DFT results

Crystal, Space group, Theory, Result
Ba5Al2Ge7, "C2/m, #12", DFT (r2SCAN), average Bader volume per Ba atom 29.4 Å3; average Bader volume per Al atom 14.9 Å3; average Bader volume per Ge atom 33.1 Å3
spinel CdIn2Se4, "Fd-3m, #227", r²SCAN+rVV10, average Bader volume per Cd atom 22.7 Å3; average Bader volume per In atom 16.6 Å3; average Bader volume per Se atom 32.1 Å3
ZrP5, "P21/m, #11", DFT (r2SCAN), average Bader volume per Zr atom 14.8 Å3; average Bader volume per P atom 18.8 Å3
V4Mo3Cr2, "C2/m, #12", DFT (r2SCAN), average Bader volume per V atom 11.2 Å3; average Bader volume per Mo atom 17.2 Å3; average Bader volume per Cr atom 12.8 Å3
SmYb4O(BO3)3, "Cm, #8", DFT (r2SCAN), average Bader volume per Sm atom 15.9 Å3; average Bader volume per Yb atom 14.7 Å3; average Bader volume per B atom 1.7 Å3; average Bader volume per O atom 14.9 Å3
IrAt3, "C2/m, #12", r²SCAN+rVV10, average Bader volume per Ir atom 20.0 Å3; average Bader volume per At atom 40.6 Å3
KPb(CO3)2, C2/c, DFT (r2SCAN), average Bader volume per K atom 19.2 Å3; average Bader volume per Pb atom 19.8 Å3; average Bader volume per C atom 3.4 Å3; average Bader volume per O atom 16.3 Å3
La3ScSb4, "P2/c, #13", r²SCAN+rVV10, average Bader volume per La atom 24.0 Å3; average Bader volume per Sc atom 13.5 Å3; average Bader volume per Sb atom 43.5 Å3
RbTlVI6, "P312, #149", r²SCAN+U+rVV10, average Bader volume per Rb atom 30.2 Å3; average Bader volume per Tl atom 22.8 Å3; average Bader volume per V atom 13.0 Å3; average Bader volume per I atom 50.9 Å3
Na2Tm2B2TeO10, "P21/c, #14", DFT (r2SCAN), average Bader volume per Na atom 8.6 Å3; average Bader volume per Tm atom 12.1 Å3; average Bader volume per B atom 1.5 Å3; average Bader volume per Te atom 8.4 Å3; average Bader volume per O atom 14.6 Å3
Tl6CdI2Br6, Fm-3m, r²SCAN+rVV10, average Bader volume per Tl atom 33.4 Å3; average Bader volume per Cd atom 17.6 Å3; average Bader volume per I atom 45.6 Å3; average Bader volume per Br atom 38.9 Å3
La4P3Te, P63/mmc, r²SCAN+rVV10, average Bader volume per La atom 23.0 Å3; average Bader volume per P atom 33.0 Å3; average Bader volume per Te atom 42.6 Å3